{"compound": "GeSi2C3", "space_group": "Cm", "system": "(001) plane strained biaxially by -1%", "method": "PET-OMat-S (machine-learned potential)", "volume [Å³ per atom]": 11.3}
{"compound": "CuRuP", "space_group": "F-43m", "method": "MS0", "volume [Å³ per atom]": 13.3}
{"compound": "HfRb2Br4I2", "space_group": "C2/m", "method": "DFT (PBEsol)", "volume [Å³ per atom]": 36.4}
{"compound": "GeSn4C", "space_group": "Cm", "system": "under an applied pressure of 1.5 GPa", "method": "DFT (r2SCAN)", "volume [Å³ per atom]": 25.1}
{"compound": "VCsP2", "space_group": "Fd-3m", "method": "r2SCAN+D3(BJ)-ATM+SOC", "volume [Å³ per atom]": 32.1}
{"compound": "Zr2SrBaO6", "space_group": "P-6m2", "method": "DFT (r2SCAN)", "volume [Å³ per atom]": 15.2}
{"compound": "MoNb2Zr", "space_group": "P4/mmm", "method": "DFT (r2SCAN)", "volume [Å³ per atom]": 18.5}
{"compound": "AlAu", "space_group": "P-6m2", "method": "DFT (r2SCAN)", "volume [Å³ per atom]": 18.5}
{"compound": "TiPdAl", "space_group": "P-62m", "method": "MS-PBEl", "volume [Å³ per atom]": 15.7}
{"compound": "AgCuHgGeSe4", "space_group": "I-4", "system": "-1% biaxial strain in the (100) plane", "method": "HISS", "volume [Å³ per atom]": 24.4}
{"compound": "cubic cadmium peroxide", "system": "(110) plane strained biaxially by -1.2%", "method": "PET-OMAD-S (machine-learned potential)", "volume [Å³ per atom]": 12.3}
{"compound": "Ni5Cu", "space_group": "P4/mmm", "method": "BEEF-vdW", "volume [Å³ per atom]": 11.2}